Relaxed structures from a DFT study of these cases:
- a 2-atom Fe cluster on bare rutile TiO2(110)
- a single Fe adatom on bare rutile TiO2(110)
- a 3-atom Fe cluster on bare rutile TiO2(110)
- a 4-atom Fe cluster on bare rutile TiO2(110)
- a 5-atom Fe cluster on bare rutile TiO2(110)
- a 6-atom Fe cluster on bare rutile TiO2(110)

They can include metastable forms and reference structures, such as a clean host or a free molecule. Learned potentials proposed many of the starting structures, and made any amorphous part.

A slab (Fe2H12O78Ti36, net moment 6 μB), relaxed in r2SCAN+rVV10 with the first 54 atoms held:
128
Lattice="10.9719 0 0 3.3121 10.4601 0 0 0 28.6" pbc="T T F"
H 0.693 0.504 2
H 3.074 2.247 2
H 5.455 3.991 2
H 7.836 5.734 2
H 10.216 7.477 2
H 12.597 9.221 2
H 6.2 1.511 2.433
O 2.484 1.582 2.391
O 4.865 3.325 2.391
H 8.581 3.255 2.433
H 10.962 4.998 2.433
O 7.245 5.068 2.391
H 2.371 6.741 2.433
O 9.626 6.812 2.391
H 4.751 8.485 2.433
O 12.007 8.555 2.391
H 7.132 10.228 2.433
O 3.415 10.298 2.391
O 6.676 0.872 3.001
O 9.057 2.615 3.001
O 11.438 4.358 3.001
O 2.846 6.102 3.001
O 5.227 7.845 3.001
O 7.608 9.588 3.001
Ti 0 0 4.27
Ti 5.486 0 4.27
O 9.032 0.152 4.27
O 4.321 1.591 4.27
Ti 2.381 1.743 4.27
Ti 7.867 1.743 4.27
O 11.413 1.895 4.27
O 6.701 3.335 4.27
Ti 4.761 3.487 4.27
Ti 10.247 3.487 4.27
O 2.821 3.639 4.27
O 9.082 5.078 4.27
Ti 1.656 5.23 4.27
Ti 7.142 5.23 4.27
O 5.202 5.382 4.27
O 11.463 6.822 4.27
Ti 4.037 6.973 4.27
Ti 9.523 6.973 4.27
O 7.583 7.125 4.27
O 2.871 8.565 4.27
Ti 6.417 8.717 4.27
Ti 11.903 8.717 4.27
O 9.964 8.869 4.27
O 5.252 10.308 4.27
O 6.676 0.872 5.538
O 9.057 2.615 5.538
O 11.438 4.358 5.538
O 2.846 6.102 5.538
O 5.227 7.845 5.538
O 7.608 9.588 5.538
O 0.037 0.001 6.294
O 2.385 1.721 6.294
O 4.78 3.475 6.293
O 7.164 5.221 6.305
O 9.54 6.96 6.305
O 11.925 8.707 6.293
Ti 5.943 4.328 7.442
Ti 10.76 7.858 7.442
Ti 3.533 2.556 7.465
O 7.114 2.767 7.546
O 9.499 4.52 7.543
O 4.804 5.921 7.533
Ti 8.358 6.085 7.469
O 11.89 6.264 7.545
O 7.195 7.665 7.531
O 9.581 9.418 7.533
Ti 13.179 9.618 7.465
O 8.631 0.709 7.551
Ti 1.212 0.859 7.623
O 4.752 1.017 7.564
O 11.009 2.458 7.57
Ti 9.062 2.598 7.613
O 2.422 4.197 7.551
Ti 11.461 4.358 7.612
Ti 5.244 7.82 7.618
O 3.299 7.988 7.563
Ti 7.636 9.573 7.619
O 5.686 9.727 7.582
Ti 6.692 0.862 7.711
Ti 2.861 6.092 7.711
O 2.431 1.762 8.799
O 4.802 3.501 8.837
O 11.891 8.692 8.837
O 14.265 10.428 8.799
O 7.16 5.226 8.858
O 9.534 6.965 8.858
O 8.993 2.65 9.515
O 11.433 4.438 9.514
O 5.267 7.739 9.514
O 7.707 9.525 9.514
O 6.694 0.857 9.573
O 2.865 6.089 9.574
O 11.424 1.893 10.579
Ti 4.8 3.493 10.622
Ti 7.153 5.216 10.646
Ti 9.545 6.968 10.646
Ti 11.898 8.691 10.622
O 5.275 10.29 10.581
Ti 2.422 1.752 10.764
Ti 10.227 3.527 10.755
Ti 6.471 8.653 10.768
Ti 3.305 10.432 10.764
O 9.005 0.055 10.932
O 4.382 1.666 10.924
O 2.934 3.644 10.932
O 2.794 8.537 10.925
Ti 5.488 0.01 11.04
Ti 7.901 1.714 11.043
O 6.739 3.378 11.02
O 9.075 5.1 11.009
Ti 1.685 5.197 11.043
O 5.277 5.374 11.024
O 11.422 6.808 11.02
Ti 4.037 6.982 11.039
O 7.624 7.081 11.017
O 9.961 8.804 11.024
O 6.692 0.862 12.11
O 9.299 2.432 12.062
O 11.55 4.081 12.062
O 2.862 6.092 12.111
O 5.148 8.101 12.061
O 7.399 9.751 12.062
Fe 11.362 1.978 12.556
Fe 5.334 10.216 12.558

A slab (Fe2H12O78Ti36, net moment 6.5 μB), relaxed in r2SCAN+rVV10 with the first 54 atoms held:
128
Lattice="10.9719 0 0 3.3121 10.4601 0 0 0 28.6" pbc="T T F"
H 0.693 0.504 2
H 3.074 2.247 2
H 5.455 3.991 2
H 7.836 5.734 2
H 10.216 7.477 2
H 12.597 9.221 2
H 6.2 1.511 2.433
O 2.484 1.582 2.391
O 4.865 3.325 2.391
H 8.581 3.255 2.433
H 10.962 4.998 2.433
O 7.245 5.068 2.391
H 2.371 6.741 2.433
O 9.626 6.812 2.391
H 4.751 8.485 2.433
O 12.007 8.555 2.391
H 7.132 10.228 2.433
O 3.415 10.298 2.391
O 6.676 0.872 3.001
O 9.057 2.615 3.001
O 11.438 4.358 3.001
O 2.846 6.102 3.001
O 5.227 7.845 3.001
O 7.608 9.588 3.001
Ti 0 0 4.27
Ti 5.486 0 4.27
O 9.032 0.152 4.27
O 4.321 1.591 4.27
Ti 2.381 1.743 4.27
Ti 7.867 1.743 4.27
O 11.413 1.895 4.27
O 6.701 3.335 4.27
Ti 4.761 3.487 4.27
Ti 10.247 3.487 4.27
O 2.821 3.639 4.27
O 9.082 5.078 4.27
Ti 1.656 5.23 4.27
Ti 7.142 5.23 4.27
O 5.202 5.382 4.27
O 11.463 6.822 4.27
Ti 4.037 6.973 4.27
Ti 9.523 6.973 4.27
O 7.583 7.125 4.27
O 2.871 8.565 4.27
Ti 6.417 8.717 4.27
Ti 11.903 8.717 4.27
O 9.964 8.869 4.27
O 5.252 10.308 4.27
O 6.676 0.872 5.538
O 9.057 2.615 5.538
O 11.438 4.358 5.538
O 2.846 6.102 5.538
O 5.227 7.845 5.538
O 7.608 9.588 5.538
O 2.398 1.729 6.295
O 4.778 3.472 6.3
O 7.166 5.222 6.306
O 9.543 6.962 6.312
O 11.921 8.704 6.304
O 3.338 10.452 6.295
Ti 5.953 4.332 7.439
Ti 13.14 9.604 7.445
Ti 1.23 0.874 7.53
Ti 3.55 2.584 7.486
O 4.81 5.924 7.543
Ti 8.348 6.093 7.47
O 7.195 7.663 7.538
Ti 10.745 7.842 7.461
O 9.578 9.412 7.549
O 8.64 0.699 7.558
O 4.746 1.023 7.576
O 11.013 2.445 7.561
Ti 9.065 2.604 7.593
O 7.117 2.771 7.556
O 2.428 4.19 7.562
Ti 11.453 4.359 7.628
O 9.498 4.52 7.55
O 11.885 6.266 7.562
Ti 5.236 7.826 7.582
O 3.295 7.999 7.572
Ti 7.635 9.579 7.618
O 5.674 9.734 7.574
Ti 6.688 0.863 7.706
Ti 2.862 6.091 7.708
O 2.404 1.744 8.807
O 4.8 3.501 8.838
O 3.305 10.439 8.814
O 7.162 5.228 8.863
O 9.537 6.966 8.867
O 11.901 8.7 8.859
O 9.021 2.643 9.524
O 11.43 4.408 9.533
O 5.269 7.764 9.527
O 7.678 9.531 9.533
O 6.694 0.853 9.577
O 2.859 6.085 9.578
Ti 4.811 3.505 10.62
Ti 7.156 5.216 10.645
Ti 11.902 8.694 10.639
Ti 14.266 10.425 10.637
Ti 2.458 1.768 10.715
O 11.399 1.86 10.726
Ti 9.555 6.971 10.651
O 5.239 10.274 10.715
Ti 10.185 3.524 10.791
Ti 6.461 8.611 10.77
O 4.377 1.662 10.914
O 2.928 3.637 10.921
Ti 5.497 0.006 11.037
O 9.043 0.077 10.959
Ti 7.897 1.725 11.044
O 6.734 3.376 11.005
O 9.084 5.109 11.018
Ti 1.694 5.207 11.034
O 5.276 5.369 11.014
O 11.438 6.816 11.025
O 7.636 7.086 11.02
O 2.827 8.565 10.95
O 9.973 8.813 11.03
Ti 4.054 6.986 11.051
O 6.686 0.862 12.113
O 9.222 2.518 12.062
O 11.568 4.074 12.09
O 2.862 6.085 12.113
O 5.205 8.014 12.063
O 7.401 9.767 12.088
Fe 2.254 0.002 12.668
Fe 0.729 2.111 12.674

A slab (Fe2H12O78Ti36, net moment 6 μB), relaxed in PBEsol with the first 54 atoms held:
128
Lattice="10.9719 0 0 3.3121 10.4601 0 0 0 28.6" pbc="T T F"
H 0.693 0.504 2
H 3.074 2.247 2
H 5.455 3.991 2
H 7.836 5.734 2
H 10.216 7.477 2
H 12.597 9.221 2
H 6.2 1.511 2.433
O 2.484 1.582 2.391
O 4.865 3.325 2.391
H 8.581 3.255 2.433
H 10.962 4.998 2.433
O 7.245 5.068 2.391
H 2.371 6.741 2.433
O 9.626 6.812 2.391
H 4.751 8.485 2.433
O 12.007 8.555 2.391
H 7.132 10.228 2.433
O 3.415 10.298 2.391
O 6.676 0.872 3.001
O 9.057 2.615 3.001
O 11.438 4.358 3.001
O 2.846 6.102 3.001
O 5.227 7.845 3.001
O 7.608 9.588 3.001
Ti 0 0 4.27
Ti 5.486 0 4.27
O 9.032 0.152 4.27
O 4.321 1.591 4.27
Ti 2.381 1.743 4.27
Ti 7.867 1.743 4.27
O 11.413 1.895 4.27
O 6.701 3.335 4.27
Ti 4.761 3.487 4.27
Ti 10.247 3.487 4.27
O 2.821 3.639 4.27
O 9.082 5.078 4.27
Ti 1.656 5.23 4.27
Ti 7.142 5.23 4.27
O 5.202 5.382 4.27
O 11.463 6.822 4.27
Ti 4.037 6.973 4.27
Ti 9.523 6.973 4.27
O 7.583 7.125 4.27
O 2.871 8.565 4.27
Ti 6.417 8.717 4.27
Ti 11.903 8.717 4.27
O 9.964 8.869 4.27
O 5.252 10.308 4.27
O 6.676 0.872 5.538
O 9.057 2.615 5.538
O 11.438 4.358 5.538
O 2.846 6.102 5.538
O 5.227 7.845 5.538
O 7.608 9.588 5.538
O 0.044 0.002 6.296
O 2.385 1.716 6.297
O 4.78 3.474 6.296
O 7.165 5.222 6.31
O 9.54 6.96 6.31
O 11.927 8.708 6.296
Ti 5.96 4.308 7.444
Ti 10.777 7.838 7.443
Ti 3.548 2.538 7.463
O 7.116 2.765 7.544
O 9.501 4.518 7.541
O 4.804 5.921 7.534
Ti 8.375 6.064 7.473
O 11.892 6.263 7.544
O 7.195 7.667 7.53
O 9.582 9.419 7.533
Ti 13.194 9.6 7.462
O 8.631 0.708 7.553
Ti 1.23 0.838 7.623
O 4.755 1.015 7.565
O 11.01 2.458 7.574
Ti 9.074 2.583 7.616
O 2.423 4.198 7.553
Ti 11.474 4.342 7.615
Ti 5.258 7.802 7.62
O 3.301 7.986 7.565
Ti 7.65 9.556 7.62
O 5.688 9.726 7.59
Ti 6.701 0.847 7.713
Ti 2.874 6.08 7.712
O 2.436 1.766 8.801
O 4.806 3.503 8.839
O 11.89 8.69 8.839
O 14.261 10.425 8.801
O 7.162 5.226 8.863
O 9.534 6.964 8.863
O 8.99 2.651 9.514
O 11.435 4.442 9.513
O 5.272 7.73 9.515
O 7.716 9.519 9.514
O 6.698 0.854 9.575
O 2.868 6.085 9.575
O 11.427 1.891 10.545
O 5.276 10.289 10.544
Ti 4.802 3.493 10.623
Ti 11.899 8.69 10.623
Ti 7.156 5.216 10.651
Ti 9.545 6.966 10.651
Ti 2.424 1.751 10.755
Ti 10.23 3.526 10.754
Ti 6.473 8.655 10.765
Ti 3.306 10.431 10.755
O 9.011 0.052 10.932
O 4.382 1.667 10.923
O 2.936 3.639 10.933
O 2.795 8.539 10.923
Ti 5.49 0.009 11.036
Ti 7.903 1.715 11.038
O 6.743 3.378 11.029
O 9.078 5.098 11.025
Ti 1.687 5.198 11.037
O 5.28 5.374 11.035
O 11.422 6.805 11.029
Ti 4.042 6.982 11.036
O 7.626 7.081 11.034
O 9.961 8.802 11.035
O 6.694 0.861 12.104
O 9.322 2.402 12.056
O 11.574 4.051 12.055
O 2.864 6.091 12.104
O 5.126 8.131 12.056
O 7.379 9.781 12.056
Fe 11.355 1.989 12.485
Fe 5.344 10.198 12.485

A slab (Fe2H12O78Ti36, net moment 6 μB), relaxed in rev-vdW-DF2 with the first 54 atoms held:
128
Lattice="10.9719 0 0 3.3121 10.4601 0 0 0 28.6" pbc="T T F"
H 0.693 0.504 2
H 3.074 2.247 2
H 5.455 3.991 2
H 7.836 5.734 2
H 10.216 7.477 2
H 12.597 9.221 2
H 6.2 1.511 2.433
O 2.484 1.582 2.391
O 4.865 3.325 2.391
H 8.581 3.255 2.433
H 10.962 4.998 2.433
O 7.245 5.068 2.391
H 2.371 6.741 2.433
O 9.626 6.812 2.391
H 4.751 8.485 2.433
O 12.007 8.555 2.391
H 7.132 10.228 2.433
O 3.415 10.298 2.391
O 6.676 0.872 3.001
O 9.057 2.615 3.001
O 11.438 4.358 3.001
O 2.846 6.102 3.001
O 5.227 7.845 3.001
O 7.608 9.588 3.001
Ti 0 0 4.27
Ti 5.486 0 4.27
O 9.032 0.152 4.27
O 4.321 1.591 4.27
Ti 2.381 1.743 4.27
Ti 7.867 1.743 4.27
O 11.413 1.895 4.27
O 6.701 3.335 4.27
Ti 4.761 3.487 4.27
Ti 10.247 3.487 4.27
O 2.821 3.639 4.27
O 9.082 5.078 4.27
Ti 1.656 5.23 4.27
Ti 7.142 5.23 4.27
O 5.202 5.382 4.27
O 11.463 6.822 4.27
Ti 4.037 6.973 4.27
Ti 9.523 6.973 4.27
O 7.583 7.125 4.27
O 2.871 8.565 4.27
Ti 6.417 8.717 4.27
Ti 11.903 8.717 4.27
O 9.964 8.869 4.27
O 5.252 10.308 4.27
O 6.676 0.872 5.538
O 9.057 2.615 5.538
O 11.438 4.358 5.538
O 2.846 6.102 5.538
O 5.227 7.845 5.538
O 7.608 9.588 5.538
O 0.038 0.001 6.312
O 2.386 1.72 6.312
O 4.779 3.474 6.311
O 7.165 5.221 6.322
O 9.54 6.961 6.322
O 11.927 8.708 6.31
Ti 3.53 2.561 7.489
Ti 5.944 4.327 7.464
Ti 8.352 6.095 7.494
Ti 10.764 7.856 7.464
Ti 13.176 9.625 7.488
O 8.631 0.707 7.578
Ti 1.21 0.863 7.641
O 4.752 1.018 7.593
O 11.01 2.457 7.594
Ti 9.06 2.606 7.641
O 7.115 2.767 7.573
O 2.424 4.197 7.579
Ti 11.457 4.36 7.641
O 9.5 4.519 7.564
O 4.805 5.922 7.56
O 11.89 6.264 7.572
O 7.195 7.666 7.552
Ti 5.238 7.823 7.64
O 3.299 7.989 7.592
O 9.58 9.418 7.56
Ti 7.636 9.579 7.64
O 5.686 9.729 7.606
Ti 6.693 0.859 7.757
Ti 2.864 6.09 7.757
O 2.429 1.763 8.84
O 14.266 10.431 8.839
O 4.804 3.502 8.874
O 7.162 5.227 8.898
O 9.533 6.964 8.898
O 11.89 8.691 8.874
O 6.697 0.858 9.618
O 8.996 2.652 9.553
O 11.432 4.436 9.552
O 2.865 6.086 9.618
O 5.271 7.739 9.553
O 7.707 9.523 9.553
O 11.425 1.892 10.623
O 5.276 10.289 10.62
Ti 4.801 3.491 10.665
Ti 7.157 5.219 10.693
Ti 9.541 6.965 10.693
Ti 11.9 8.69 10.665
Ti 2.424 1.752 10.806
Ti 10.231 3.521 10.807
Ti 6.468 8.66 10.804
Ti 3.303 10.43 10.805
O 9.01 0.058 10.984
O 4.379 1.661 10.974
O 2.93 3.64 10.983
O 2.799 8.539 10.974
Ti 7.897 1.721 11.102
O 6.739 3.376 11.077
O 9.076 5.098 11.074
Ti 1.68 5.202 11.102
O 5.276 5.374 11.083
O 11.424 6.807 11.078
Ti 4.049 6.978 11.103
O 7.623 7.083 11.079
O 9.961 8.805 11.084
Ti 8.801 10.458 11.103
O 9.305 2.417 12.126
O 11.563 4.071 12.126
O 5.135 8.111 12.126
O 7.395 9.764 12.126
O 6.693 0.861 12.18
O 2.863 6.092 12.18
Fe 11.359 1.98 12.601
Fe 5.34 10.199 12.6

A slab (Fe3H12O78Ti36, net moment 10 μB), relaxed in r2SCAN+rVV10 with the first 54 atoms held:
129
Lattice="10.9719 0 0 3.3121 10.4601 0 0 0 28.6" pbc="T T F"
H 0.693 0.504 2
H 3.074 2.247 2
H 5.455 3.991 2
H 7.836 5.734 2
H 10.216 7.477 2
H 12.597 9.221 2
H 6.2 1.511 2.433
O 2.484 1.582 2.391
O 4.865 3.325 2.391
H 8.581 3.255 2.433
H 10.962 4.998 2.433
O 7.245 5.068 2.391
H 2.371 6.741 2.433
O 9.626 6.812 2.391
H 4.751 8.485 2.433
O 12.007 8.555 2.391
H 7.132 10.228 2.433
O 3.415 10.298 2.391
O 6.676 0.872 3.001
O 9.057 2.615 3.001
O 11.438 4.358 3.001
O 2.846 6.102 3.001
O 5.227 7.845 3.001
O 7.608 9.588 3.001
Ti 0 0 4.27
Ti 5.486 0 4.27
O 9.032 0.152 4.27
O 4.321 1.591 4.27
Ti 2.381 1.743 4.27
Ti 7.867 1.743 4.27
O 11.413 1.895 4.27
O 6.701 3.335 4.27
Ti 4.761 3.487 4.27
Ti 10.247 3.487 4.27
O 2.821 3.639 4.27
O 9.082 5.078 4.27
Ti 1.656 5.23 4.27
Ti 7.142 5.23 4.27
O 5.202 5.382 4.27
O 11.463 6.822 4.27
Ti 4.037 6.973 4.27
Ti 9.523 6.973 4.27
O 7.583 7.125 4.27
O 2.871 8.565 4.27
Ti 6.417 8.717 4.27
Ti 11.903 8.717 4.27
O 9.964 8.869 4.27
O 5.252 10.308 4.27
O 6.676 0.872 5.538
O 9.057 2.615 5.538
O 11.438 4.358 5.538
O 2.846 6.102 5.538
O 5.227 7.845 5.538
O 7.608 9.588 5.538
O 2.4 1.732 6.302
O 4.793 3.482 6.292
O 7.155 5.208 6.286
O 9.547 6.96 6.295
O 11.926 8.709 6.304
O 3.331 10.45 6.308
Ti 3.631 2.636 7.443
Ti 10.701 7.84 7.443
Ti 1.231 0.869 7.461
Ti 8.332 6.029 7.468
O 7.18 7.677 7.53
O 3.293 8.004 7.55
Ti 13.111 9.585 7.463
O 8.635 0.695 7.553
Ti 6.68 0.887 7.64
O 4.738 1.009 7.577
O 11.024 2.442 7.563
O 7.135 2.756 7.585
O 2.435 4.199 7.559
Ti 5.979 4.379 7.554
O 9.523 4.504 7.588
O 4.795 5.938 7.564
Ti 2.83 6.112 7.573
O 11.88 6.25 7.562
Ti 5.26 7.837 7.564
O 9.568 9.417 7.559
O 5.676 9.742 7.553
Ti 9.082 2.587 7.661
Ti 11.466 4.335 7.702
Ti 7.633 9.564 7.656
O 4.77 3.439 8.809
O 7.186 5.233 8.789
O 9.534 7 8.833
O 2.377 1.727 8.858
O 11.924 8.708 8.868
O 3.324 10.457 8.872
O 2.791 6.156 9.547
O 5.244 7.895 9.53
O 6.697 0.846 9.562
O 9.108 2.548 9.572
O 11.49 4.327 9.589
O 7.61 9.535 9.571
Ti 2.37 1.734 10.635
O 5.162 5.356 10.6
Ti 9.604 6.941 10.607
Ti 11.922 8.701 10.645
Ti 10.97 0.02 10.65
Ti 4.753 3.401 10.66
Ti 7.134 5.268 10.731
Ti 4.008 7.035 10.689
O 9.164 5.124 10.839
O 4.263 1.554 10.95
Ti 7.895 1.683 10.929
O 6.66 3.297 10.899
O 9.085 0.106 11.048
O 11.421 1.839 11.035
O 2.834 3.549 10.967
Ti 10.245 3.52 11.024
O 11.506 6.854 11.031
O 2.885 8.593 11.009
Ti 6.446 8.805 10.973
O 10.052 8.838 10.993
O 5.217 10.311 11.028
Ti 8.849 10.441 11.039
Ti 1.694 5.199 11.061
O 7.75 7.139 11.129
O 6.683 0.899 12.098
O 8.854 2.827 12.136
O 11.452 4.356 12.122
O 3.078 5.935 12.094
O 5.378 7.609 12.088
O 7.618 9.573 12.123
Fe 4.952 5.32 12.583
Fe 7.116 3.987 12.755
Fe 6.917 6.577 12.882

A slab (Fe3H12O78Ti36, net moment 8 μB), relaxed in r2SCAN+rVV10 with the first 54 atoms held:
129
Lattice="10.9719 0 0 3.3121 10.4601 0 0 0 28.6" pbc="T T F"
H 0.693 0.504 2
H 3.074 2.247 2
H 5.455 3.991 2
H 7.836 5.734 2
H 10.216 7.477 2
H 12.597 9.221 2
H 6.2 1.511 2.433
O 2.484 1.582 2.391
O 4.865 3.325 2.391
H 8.581 3.255 2.433
H 10.962 4.998 2.433
O 7.245 5.068 2.391
H 2.371 6.741 2.433
O 9.626 6.812 2.391
H 4.751 8.485 2.433
O 12.007 8.555 2.391
H 7.132 10.228 2.433
O 3.415 10.298 2.391
O 6.676 0.872 3.001
O 9.057 2.615 3.001
O 11.438 4.358 3.001
O 2.846 6.102 3.001
O 5.227 7.845 3.001
O 7.608 9.588 3.001
Ti 0 0 4.27
Ti 5.486 0 4.27
O 9.032 0.152 4.27
O 4.321 1.591 4.27
Ti 2.381 1.743 4.27
Ti 7.867 1.743 4.27
O 11.413 1.895 4.27
O 6.701 3.335 4.27
Ti 4.761 3.487 4.27
Ti 10.247 3.487 4.27
O 2.821 3.639 4.27
O 9.082 5.078 4.27
Ti 1.656 5.23 4.27
Ti 7.142 5.23 4.27
O 5.202 5.382 4.27
O 11.463 6.822 4.27
Ti 4.037 6.973 4.27
Ti 9.523 6.973 4.27
O 7.583 7.125 4.27
O 2.871 8.565 4.27
Ti 6.417 8.717 4.27
Ti 11.903 8.717 4.27
O 9.964 8.869 4.27
O 5.252 10.308 4.27
O 6.676 0.872 5.538
O 9.057 2.615 5.538
O 11.438 4.358 5.538
O 2.846 6.102 5.538
O 5.227 7.845 5.538
O 7.608 9.588 5.538
O 2.413 1.734 6.291
O 4.775 3.465 6.285
O 7.167 5.216 6.293
O 9.547 6.965 6.305
O 11.922 8.706 6.31
O 3.331 10.449 6.301
Ti 1.25 0.892 7.443
Ti 8.327 6.088 7.435
Ti 3.605 2.63 7.547
Ti 5.943 4.296 7.474
O 4.8 5.934 7.531
Ti 10.73 7.839 7.469
Ti 13.131 9.587 7.455
O 8.643 0.698 7.562
O 4.754 1.011 7.58
O 11.025 2.455 7.561
O 7.142 2.76 7.587
O 2.414 4.195 7.564
Ti 11.431 4.361 7.589
O 9.499 4.508 7.566
Ti 2.875 6.095 7.567
O 11.885 6.26 7.55
O 7.188 7.674 7.556
Ti 5.252 7.825 7.648
O 3.296 7.999 7.554
O 9.567 9.411 7.556
Ti 7.616 9.594 7.638
O 5.671 9.724 7.572
Ti 6.7 0.849 7.661
Ti 9.081 2.595 7.695
O 2.388 1.7 8.807
O 4.804 3.488 8.787
O 7.154 5.258 8.83
O 9.544 6.966 8.866
O 11.916 8.714 8.87
O 3.309 10.445 8.856
O 11.387 4.41 9.546
O 2.862 6.149 9.528
O 6.728 0.8 9.571
O 9.109 2.583 9.588
O 5.228 7.792 9.569
O 7.634 9.558 9.563
O 2.783 3.609 10.605
Ti 7.226 5.2 10.603
Ti 9.543 6.958 10.645
Ti 11.907 8.737 10.65
Ti 14.275 10.449 10.631
Ti 2.374 1.655 10.653
Ti 4.757 3.519 10.732
Ti 12.61 5.296 10.706
O 6.785 3.385 10.84
O 4.279 1.552 10.893
Ti 8.832 10.401 10.925
O 9.041 0.096 11.033
Ti 7.871 1.782 11.019
O 11.427 1.805 10.966
O 9.129 5.112 11.025
O 11.477 6.849 11.008
Ti 4.079 7.062 10.963
O 7.673 7.095 10.993
O 2.836 8.566 11.024
Ti 6.474 8.702 11.037
O 10.019 8.823 11.047
O 5.197 10.271 10.95
Ti 10.293 3.455 11.054
O 5.369 5.398 11.122
O 6.473 1.091 12.133
O 9.074 2.614 12.118
O 11.671 4.193 12.094
O 2.997 5.86 12.084
O 5.239 7.827 12.12
O 7.617 9.617 12.097
Fe 2.58 3.574 12.587
Fe 4.749 2.239 12.75
Fe 4.543 4.83 12.88

A slab (Fe3H12O78Ti36, net moment 9.8 μB), relaxed in r2SCAN+rVV10 with the first 54 atoms held:
129
Lattice="10.9719 0 0 3.3121 10.4601 0 0 0 28.6" pbc="T T F"
H 0.693 0.504 2
H 3.074 2.247 2
H 5.455 3.991 2
H 7.836 5.734 2
H 10.216 7.477 2
H 12.597 9.221 2
H 6.2 1.511 2.433
O 2.484 1.582 2.391
O 4.865 3.325 2.391
H 8.581 3.255 2.433
H 10.962 4.998 2.433
O 7.245 5.068 2.391
H 2.371 6.741 2.433
O 9.626 6.812 2.391
H 4.751 8.485 2.433
O 12.007 8.555 2.391
H 7.132 10.228 2.433
O 3.415 10.298 2.391
O 6.676 0.872 3.001
O 9.057 2.615 3.001
O 11.438 4.358 3.001
O 2.846 6.102 3.001
O 5.227 7.845 3.001
O 7.608 9.588 3.001
Ti 0 0 4.27
Ti 5.486 0 4.27
O 9.032 0.152 4.27
O 4.321 1.591 4.27
Ti 2.381 1.743 4.27
Ti 7.867 1.743 4.27
O 11.413 1.895 4.27
O 6.701 3.335 4.27
Ti 4.761 3.487 4.27
Ti 10.247 3.487 4.27
O 2.821 3.639 4.27
O 9.082 5.078 4.27
Ti 1.656 5.23 4.27
Ti 7.142 5.23 4.27
O 5.202 5.382 4.27
O 11.463 6.822 4.27
Ti 4.037 6.973 4.27
Ti 9.523 6.973 4.27
O 7.583 7.125 4.27
O 2.871 8.565 4.27
Ti 6.417 8.717 4.27
Ti 11.903 8.717 4.27
O 9.964 8.869 4.27
O 5.252 10.308 4.27
O 6.676 0.872 5.538
O 9.057 2.615 5.538
O 11.438 4.358 5.538
O 2.846 6.102 5.538
O 5.227 7.845 5.538
O 7.608 9.588 5.538
O 2.401 1.732 6.304
O 4.78 3.475 6.308
O 7.16 5.216 6.301
O 9.552 6.969 6.297
O 11.926 8.707 6.296
O 3.329 10.446 6.302
Ti 1.198 0.826 7.446
Ti 8.379 6.106 7.437
Ti 3.571 2.614 7.459
Ti 5.992 4.332 7.462
O 4.81 5.929 7.545
O 7.19 7.673 7.548
Ti 10.769 7.87 7.498
Ti 13.094 9.558 7.524
O 8.64 0.708 7.552
Ti 6.675 0.863 7.642
O 4.74 1.023 7.565
O 11.018 2.447 7.563
Ti 9.096 2.59 7.592
O 7.121 2.771 7.554
O 2.426 4.183 7.554
O 9.505 4.511 7.564
Ti 2.858 6.088 7.642
O 11.888 6.245 7.576
Ti 5.254 7.811 7.591
O 3.304 7.996 7.57
O 9.561 9.423 7.562
O 5.677 9.741 7.57
Ti 11.447 4.356 7.686
Ti 7.622 9.584 7.687
O 0.031 0.006 8.841
O 9.516 6.952 8.838
O 11.921 8.711 8.823
O 2.407 1.747 8.866
O 4.775 3.482 8.865
O 7.152 5.221 8.859
O 6.659 0.891 9.543
O 9.055 2.634 9.528
O 2.885 6.044 9.543
O 5.274 7.799 9.529
O 11.465 4.345 9.576
O 7.627 9.584 9.575
Ti 0.043 0.007 10.641
Ti 2.405 1.74 10.643
Ti 4.761 3.465 10.642
Ti 7.169 5.226 10.637
Ti 9.505 6.942 10.619
Ti 11.853 8.656 10.741
Ti 7.88 1.854 10.825
Ti 4.171 6.923 10.828
O 9.103 0.159 10.87
O 11.39 6.795 10.926
O 2.926 8.6 10.863
O 9.934 8.777 10.926
O 4.339 1.625 11.018
O 11.486 1.869 10.98
O 6.676 3.356 11.008
Ti 10.288 3.474 11.04
O 2.881 3.616 11.024
O 9.045 5.075 10.987
Ti 1.67 5.221 11.016
O 5.238 5.321 11.015
O 7.592 7.061 10.992
Ti 6.439 8.729 11.037
O 5.272 10.356 10.972
Ti 8.816 10.447 11.018
O 6.866 0.712 12.109
O 9.081 2.525 12.062
O 11.463 4.359 12.112
O 2.771 6.304 12.108
O 5.172 7.866 12.062
O 7.636 9.584 12.111
Fe 13.414 8.161 12.742
Fe 11.85 10.301 12.752
Fe 13.019 9.511 14.54
